Simulation summary

C-for-Si substitution in the near-interface region of the SiO₂/4H-SiC(11-20) stack, distance to interface 2 = 2.0 Å, in a-SiO₂, nearest neighbors 1 × C, 3 × O; r2SCAN (remark: one site in one model; one charge is only metastable; includes a wider rearrangement of the stack; its depth differs with its charge; the same calculation in HSE06 missed its lab check); ε(+2/+1) − E_VBM, 4H-SiC -0.82 eV